Calculated properties

With DFT-PBEsol, we obtain for ordered PbTe$_{0.5}$Se$_{0.5}$ [P4/mmm] (remark: doubtful: it includes the strain energy of another functional's geometry) a mixing energy relative to PbTe and PbSe in the Fm$\bar{3}$m structure of 32.41 meV per atom.